- beta-PtO2 (Pnnm), -4.5% uniaxial strain along [001], other dimensions held: SG4 min. optical phonon freq. at Γ (imag. as negative) 183.9 cm⁻¹
- SnWO5 (Amm2): GGA-PBEsol min. optical phonon freq. at Γ (imag. as negative) -168.9 cm⁻¹
- Mg3Y2Sc (P4/mmm): HSE min. optical phonon freq. at Γ (imag. as negative) 92.43 cm⁻¹
- L12 AuPd3: EAM (force field) min. optical phonon freq. at Γ (imag. as negative) 111.1 cm⁻¹
- Ti2HfC (P63/mmc): GGA-PBEsol min. optical phonon freq. at Γ (imag. as negative) 28.56 cm⁻¹, phonon contribution to the basal-plane electrical resistivity at room temperature 34.33 μΩ cm, c-axis ρe-ph at room temperature 66.31 μΩ cm, electron-phonon coupling strength λ 0.414, electron mean free path (EMFP) at room temperature 5.027 nm
- HfNbAg (P4/nmm): r²SCAN min. optical phonon freq. at Γ (imag. as negative) 64.73 cm⁻¹
- Be2CdZn2S5 (R3m), (11-20) biaxial strain, ε = +3%: r²SCAN min. optical phonon freq. at Γ (imag. as negative) 44.55 cm⁻¹
- ScIn3O6 (R3), on the lattice of YIn3O6: r²SCAN min. optical phonon freq. at Γ (imag. as negative) 124.8 cm⁻¹, ε∞ (isotropic average) 4.519, static refractive index n(0) averaged over directions 2.126, extraordinary minus ordinary refractive index -0.066